First-principles data

Compound, Symmetry, System, Theory, Remark, Result
silicon, #227, "germanium on the silicon site at the undissociated 60° dislocation, Burgers vector 1/2⟨110⟩, line along ⟨110⟩, glide plane (111), core structure: glide set, with a 5/7 ring and its core atoms paired along the line, one defect per 15.4 Å of line", r2SCAN, this method missed its lab check; the clean dislocation would itself be charged, "dislocation binding energy of the defect with charge 0, positive if attractive 0.16 eV"
silicon carbide, #186, "Ta_Si at the Si core of the basal-plane 30° Shockley partial dislocation, 4H polytype, Burgers vector 1/3⟨1-100⟩, line along ⟨11-20⟩, glide plane (0001), core structure: glide set, with its core atoms paired along the line, one defect per 12.3 Å of line", r2SCAN, this method missed its lab check in Si, "dislocation binding energy for a Fermi level 0.44 eV above the valence band maximum, positive if attractive 0.74 eV; dislocation binding energy for a Fermi level 2.44 eV above the valence band maximum, positive if attractive 1.15 eV"